First-principles data

When the (001) surface plane of Cu8As15TeO48 in #5 (slab: large) is calculated with RPBE (remark: relaxed again to a volume 11% larger than its try's), the E_ads of OOH (RPBE) is 3.99 eV.
When the (110) surface of GdNi7O12 in Im-3 is calculated with RPBE, the E_ads of OOH (RPBE) is 3.73 eV.
We ran RPBE on the (0001) surface plane of Pd4Hg2SbTe2 in #194 (slab: large) and found that its E_ads of OOH (RPBE) is 4.00 eV.